DFT results

| Formula | Symmetry | System | Method | Remark | Result |
|---|---|---|---|---|---|
| Ag2CuSc3Se6 | #162 | - | r2SCAN | doubtful: the cell and its end members may not have kept one structure | alloy formation enthalpy from the P-3m1 parent compounds ScCuSe2 and ScAgSe2 18.35 meV per atom |
| Tl2HSI | #99 | S-site As, 1 in 6 | WC | doubtful: the moment doesn't fit the electron count, so bands are partly filled on this k-mesh | total spin magnetic moment of the cell 0.598 Bohr magnetons; maximum local spin moment 0.028 Bohr magnetons |
| (110) CrBaO4 surface | #141 | 5.6 Å film | HSE06 | - | ionization potential (IP) 7.84 eV |
| Fe9Al15O32 | C2/m | - | rMS-RPBEl | not the ground state | average DOS within approximately ±0.4 eV of the Fermi level 0.211 states/eV per atom; DOS spin polarization near EF -99.08 %; maximum local spin moment 3.765 Bohr magnetons |
| CrMgF6 | #149 | neutral interstitial Cr, 24-atom cell | r2SCAN | - | displacement d_max of the most displaced host atom 0.262 Å |
| GaPtMo6 | #200 | - | PBEsol | - | average DOS within approximately ±0.4 eV of the Fermi level 0.680 states/eV per atom |
| Co2Rb5O4 | #2 | Co-site Ni (3-fold site), 1 in 8 | r2SCAN | - | substitution energy E_sub 0.30 eV |
| CsRbZn2P2 | P-3m1 | Ba substituting for Cs, 1 in 4 | PBEsol | - | substitution energy E_sub -0.36 eV |
| BaCa2Au2 | Cmc21 | (110) surface, 8.3 Å film | LDA | doubtful: it includes the strain energy of another functional's geometry | γ_surf 0.78 J/m^2 |
| Zn3GeSb4 | #121 | neutral interstitial Zn, 32-atom cell, from the pure elements | r²SCAN+SOC | doubtful: it includes the strain energy of another functional's geometry | defect formation enthalpy ΔHf -0.20 eV |
| Sc3YMg3 | - | (0001)-oriented film, about 13 Å thick (on the ordered crystal's own axes) | PBEsol | - | work function φ 3.72 eV |
| KLiS | P4/nmm | (100) surface, 4.3 Å film | LDA | - | calculated band gap Eg 1.61 eV |